Calculated properties

Formula & Symmetry & Case & Functional & Bulk modulus [GPa] & expt. \\
\hline
ScAlN2 & P4/mmm & - & LDA & 242 & - \\
gallium monophosphide & - & - & PBE & 77 & bulk modulus 88.7 GPa (zincblende) \\
monoclinic WPtPd2Si4 & Pm, no. 6 & - & PET-OMat-S (machine-learned potential) & 159 & - \\
C15 CaPd2 & - & - & PET-OMat-S (machine-learned potential) & 90 & - \\
Sr2TiHfO6 & Amm2 & - & MACE-MPA-0 (machine-learned potential) & 134 & - \\
Mo5B6 & Cmmm & - & SevenNet-0 (machine-learned potential) & 261 & - \\
tetragonal LuIn2Al & P4/mmm, no. 123 & on the lattice of LuIn2Ga & PBEsol & 70 & - \\
β-trisilicon tetranitride & P63/m, no. 176 & started as P63 & non-SCC DFTB (tight binding) & 315 & bulk modulus 236 GPa (β) \\
orthorhombic Rb2Ca2Cl5Br & Cmmm, no. 65 & - & rev-vdW-DF2 & 26 & - \\
rhombohedral FeNi2Cu & R3m, no. 160 & - & EAM (force field) & 146 & - \\
cubic CdZn3Se4 & P-43m, no. 215 & - & SevenNet-0 (machine-learned potential) & 54 & - \\
hexagonal B4N3P & P-6m2, no. 187 & - & rev-vdW-DF2 & 108 & - \\
orthorhombic CoNi2Ge6 & Immm, no. 71 & - & PET-OMat-S (machine-learned potential) & 120 & - \\
InGa2N3 & P63mc & - & SevenNet-l3i5 (machine-learned potential) & 150 & - \\
zinc-blende cadmium(II) selenide & - & - & PBE+D3(BJ) & 50 & CdSe (P63mc): bulk modulus 53 GPa \\
Pd3Ag2Cu7 & P-4m2 & - & PET-OMat-S (machine-learned potential) & 137 & - \\
Mg2Hg3Te5 & Imm2 & - & MACE-MPA-0 (machine-learned potential) & 35 & - \\
Hf3V2N5 & Immm & - & PET-OMat-S (machine-learned potential) & 239 & - \\
tetragonal YCd4SbO4 & P4/mmm, no. 123 & on the lattice of YCd4AsO4 & SevenNet-l3i5 (machine-learned potential) & 100 & - \\
orthorhombic RuNbO4 & Cmmm, no. 65 & - & MACE-MPA-0 (machine-learned potential) & 203 & - \\
rhombohedral BaCdF4 & R-3m, no. 166 & - & PET-MAD-S 1.6 (machine-learned potential) & 76 & - \\
tetragonal GaSr2VO6 & P4/mmm, no. 123 & - & PET-MAD-S 1.6 (machine-learned potential) & 171 & - \\
monoclinic Al2Sc2InN5 & C2/m, no. 12 & - & PET-OMat-S (machine-learned potential) & 194 & - \\
monoclinic Ta2S5 & C2/m, no. 12 & - & PBE & 28 & - \\